Computed values

Formula	Symmetry	Theory	Result
C$_{16}$H$_{6}$F$_{10}$N$_{2}$	P$\bar{1}$	r2SCAN+rVV10 shifted to the HSE06 gap	static refractive index n(0) 1.74; ε$_{∞}$ 3.03; index of refraction n for 589 nm light 1.80; birefringence Δn at long wavelengths 0.483; 589 nm birefringence 0.581; Abbe value 15
Ca$_{8}$Pd$_{2}$Sb	C2/m	DFT (r2SCAN)	Drude plasma frequency 2.22 eV; square root of the mean-square Fermi velocity 3.28 ×10⁵ m/s; ρλ 35.3 ×10⁻¹⁶ Ω m²; ω$_{p}$,min 2.14 eV; largest principal plasma frequency 2.34 eV; ρλ along the most favorable axis 32.1 ×10⁻¹⁶ Ω m²
C$_{7}$H$_{14}$N$_{4}$O$_{5}$S	P1	r2SCAN+rVV10	Bader volume averaged over C sites 6.5 Å^3; Bader volume averaged over H sites 3.8 Å^3; Bader volume averaged over O sites 15.1 Å^3; Bader volume averaged over N sites 12.5 Å^3; Bader volume averaged over S sites 33.4 Å^3
Ti$_{3}$Pd$_{4}$Zn$_{4}$	Immm	DFT (r2SCAN)	Bader volume averaged over Ti sites 10.3 Å^3; Bader volume averaged over Pd sites 19.2 Å^3; Bader volume averaged over Zn sites 13.8 Å^3